Computed values

crystal & symmetry & functional & theoretical lowest direct band-gap energy E_dir [eV] \\
\hline
BaInAlTe4 & P4/nbm & r2SCANh+SOC & 1.694 \\